Calculated properties

1. IrPdNi4Ge4Si2 in I4mm, (100) in-plane biaxial strain of +2.4%: MACE-MPA-0 (machine-learned potential) strain energy 8.147 meV per atom, direction-averaged in-plane stress σ_ip (positive for tension) 3.794 GPa
2. SnSi5C6 in R3, [0001] axis strained uniaxially by -2%: PET-OMAD-S (machine-learned potential) strain energy 6.448 meV per atom, σ (uniaxial, tension positive) -9.353 GPa
3. MgZrPt4Ga2 in Amm2, (001) in-plane biaxial strain of +1%: PET-OMAD-S (machine-learned potential) strain energy 1.759 meV per atom, direction-averaged in-plane stress σ_ip (positive for tension) 1.595 GPa
4. Mn4FeNi3 in Pmmm, [010] axis strained uniaxially by +2%: SevenNet-0 (machine-learned potential) strain energy 2.319 meV per atom, σ (uniaxial, tension positive) 3.110 GPa